Computed values

When Mg on C's site next to O on C's site in C (Fd-3m) (charge 0, spin 1, about Cs symmetry, nucleus: C with 3 C at 1.49 to 1.50 Å and 1 Mg at 2.43 Å, with the most spin) is calculated with DD-PBE0 on HSE06 geometries (remark: the ground state is unsure), the A_iso(¹³C) is 66.9 MHz, the ¹³C anisotropic hyperfine parameter b (A∥ = a + 2b) is 38.1 MHz and the atomic spin population (Voronoi partitioning) is 0.644 electrons.

We ran HSE06 hybrid DFT on a S-for-C substitution neighboring a vanadium-for-Si substitution in 4H-silicon carbide (4H polytype, charge +2, spin 1/2, on the quasi-cubic site of C and the quasi-cubic site of Si, about Cs symmetry, nucleus: C with 3 Si at 1.87 to 1.92 Å and 1 V at 1.88 Å, 1.88 Å from the atom with the most spin) and found that its A_iso(¹³C) is -18.5 MHz, its ¹³C anisotropic hyperfine parameter b (A∥ = a + 2b) is -2.49 MHz, its atomic spin population (Voronoi partitioning) is -0.053 electrons, its PAW-sphere s spin population of the atom is -0.004 electrons and its p-orbital spin population in the atom's PAW sphere is -0.036 electrons.